DFT results

Mg3VRh4 in P4/mmm, (110) surface, 6.5 Å film; LDA; work function: 4.41 eV
Na5LiO6 in R32; PBEsol; mean electron mass: 0.62 electron masses